Calculated properties

The V_F^× defect (site 2 of 3) in chromium oxytrifluoride (CrOF3) (space group P4_1, #76) (40-atom cell, from the pure elements) was studied in rVV10 (remark: doubtful: it includes the strain energy of another functional's geometry), where its defect formation energy equals 3.01 eV.
Within r²SCAN, the V_In^× defect in In2 Pd2 Sc1 (space group P-3m1, #164) (30-atom cell) is found to have an avg. 1NN radial relaxation around the defect (+ outward, − inward) of -0.047 Å and a maximum change in position of a host atom of 0.178 Å.
The Zn_Ti defect in hexagonal close-packed titanium (1 in 36) was studied in r²SCAN, where its unit-cell parameter a equals 2.927 Å, its unit-cell parameter c equals 4.633 Å, its average nearest-neighbor distance at the 12-coordinate dopant site equals 2.871 Å and its per-atom volume change ΔV/V0 equals -0.690 %.
Within HSE, the (110) surface of SrLa4Se5 (space group I4/mmm) (12.1 Å film) (remark: doubtful: it includes the strain energy of another functional's geometry) is found to have a specific surface energy of 0.50 J m⁻².
Within TM, a Ga1 Pt3(101) slab (space group I4/mcm, #140) (6.7 Å film) (remark: doubtful: the cells may differ in a second way, such as a distortion that only some of them made, so their differences needn't come from the stated change) is found to have a work function of 5.20 eV.
Within PBEsol+SOC, Na1 Nd1 Se2 (space group R-3m, #166) is found to have a maximum spin magnetic moment on a single atom of 2.866 Bohr magnetons and a largest single-atom μ_orb (magnitude) of 1.864 Bohr magnetons.
Fe5 Ni7 (space group C2/m, #12) was studied in EAM (force field), where its volume per atom equals 11.2 Å³/atom.
Within GGA-PBEsol, Rb2KTa2NbO9 (space group P3m1) is found to have a relative permittivity εr (electronic contribution, averaged over directions) of 5.518, an orientationally averaged refractive index in the long-wavelength limit of 2.349 and a double refraction (ne − no) of -0.050.
Within r2SCAN+SOC, an Ag3 Ga1 Mg1 Zn1(100) slab (space group P2_1/m, #11) (7.4 Å film) (remark: doubtful) is found to have a DOS near EF (about ±0.2 eV) of 0.380 states/eV per atom.
a K1 P1 Pb1(11-20) slab (space group P6_3mc, #186) (4.1 Å film) was studied in HISS, where its IP equals 3.56 eV.
Within HSE, Ga4 S4 Se1 Te1 (space group Imm2, #44) is found to have a calculated density of 3.966 g cm⁻³, an average distance from Te to its 2 nearest neighbors of 2.553 Å and an average distance from Se to its 2 nearest neighbors of 2.356 Å.
Within MGGAC, Cd substituting for Al in ZrCu4Al (space group F-43m) (25% Cd) is found to have a DOS near EF (about ±0.4 eV) of 0.451 states/eV per atom.
Au2 Cl5 K8 Te1 (space group Fmm2, #42) (close pair) was studied in LDA (remark: doubtful: it includes the strain energy of another functional's geometry), where its binding energy Eb of the defect pair (negative for attraction) equals -2.088 eV.
Within SevenNet-0 (machine-learned potential), S3 Sc2 Se3 Zr2 (space group Pm, #6) is found to have a volume per atom of 23.6 Å³/atom.
Within r2SCAN+D3(BJ), the Ga_Sb defect (3-fold site) in As1 S2 Sb2 (space group C2/m, #12) (1 in 12) is found to have a substitution energy of 0.13 eV.
an Au2 Ba1 Ca1(110) slab (space group P4/mmm, #123) (10.6 Å film) was studied in GGA-PBEsol (remark: doubtful), where its DOS near EF (about ±0.2 eV) equals 0.683 states/eV per atom.
Within EAM (force field), Co2 Cu1 Pt3 (space group P4/mmm, #123) is found to have a lowest Γ-point phonon frequency excluding acoustic modes (imaginary reported as negative) of 64.34 1/cm.
Within HISS, an Al2 Ga1 V5(100) slab (space group I4/mmm, #139) (3.7 Å film) is found to have a DOS near EF (about ±0.2 eV) of 0.627 states/eV per atom.
a Cd4 Mg1 S3 Te2(100) slab (space group I-4m2, #119) (4.3 Å film) was studied in HSE12s, where its theoretical E_gap equals 2.41 eV.
A sheet of Ag1 C1 N1 O1 (space group P2_1/m, #11) (1 layer) was studied in r2SCAN+D4, where its IP equals 7.32 eV.
Br2 O4 Sn3 Te1 (space group Amm2, #38) was studied in B3PW91, where its theoretical E_gap equals 2.37 eV.
Within HSEsol, the V_Al^× defect (next to 12 Al) in Al7 Ta1 (space group Fm-3m, #225) (64-atom cell) is found to have a DOS near EF (about ±0.4 eV) of 0.522 states/eV per atom.
Within GGA-PBEsol, Ge1 Pt3 Si3 Ti1 (space group Pm, #6) is found to have a DOS near EF (about ±0.4 eV) of 0.510 states/eV per atom.
Within r2SCAN+SOC, a Ca5 Ge1 Zn4(110) slab (space group P4/mmm, #123) (5.1 Å film) is found to have a DOS near EF (about ±0.2 eV) of 0.539 states/eV per atom.
a Ca8 Y1(001) slab (space group I4/mmm, #139) (10.9 Å film) was studied in GGA-PBEsol, where its theoretical E_gap equals 0.00 eV.
Within vdW-DF2, the (100) surface of BaRuP (space group P4/nmm) (8.1 Å film) is found to have a specific surface energy of 0.77 J m⁻².
The V_Hf^× defect (6-fold site) in Hf2 Pd1 (space group Fd-3m, #227) (24-atom cell, Pd-rich) was studied in PET-MAD-S 1.6 (machine-learned potential), where its defect formation energy equals 2.14 eV.
Within LC-ωPBE, the Se_Te^× defect (site 4 of 5) in Se1 Te5 Zn6 (space group Cm, #8) (36-atom cell) is found to have a theoretical widest band gap in the vicinity of the Fermi level of 6.542 eV and a theoretical occupied-unoccupied gap of 6.542 eV.
Within rev-vdW-DF2, a sheet of tin(II) oxide (SnO) (space group Pca2_1, #29) (1 layer) is found to have an IP of 5.49 eV. In the lab, SnO (P4/nmm) shows an ionisation energy of 4.65 eV (film, p-type, measured in air, photoelectron spectroscopy in air).
Al2 Li2 Se1 Te3 (space group C2, #5) was studied in MACE-MPA-0+D3(BJ) (machine-learned potential), where its VRH shear modulus G equals 14.78 GPa, its Young's modulus E in the Hill approximation equals 39.23 GPa, its isotropic Poisson ratio (VRH) equals 0.327, its longitudinal wave speed cL in a polycrystal equals 3.767 km s⁻¹, its isotropic aggregate VS equals 1.909 km s⁻¹ and its Debye temperature (elastic) equals 212.1 K.
The V_Zr^× defect in In2 Mn1 S6 Zr2 (space group C2/m, #12) (33-atom cell, from the pure elements) was studied in HSE (remark: not the ground state), where its defect formation energy equals 7.85 eV.
The V_Ni^× defect in Mo6 Ni1 Pt1 (space group P4/mmm, #123) (32-atom cell) was studied in r²SCAN, where its avg. 1NN radial relaxation around the defect (+ outward, − inward) equals -0.009 Å and its maximum change in position of a host atom equals 0.015 Å.